Calculated properties

| Formula | Symmetry | Theory | Remark | Total energy with respect to the I212121 structure [meV per atom] |
|---|---|---|---|---|
| PNO | P32 | LAK | doubtful: it includes the strain energy of another functional's geometry | 22.16 |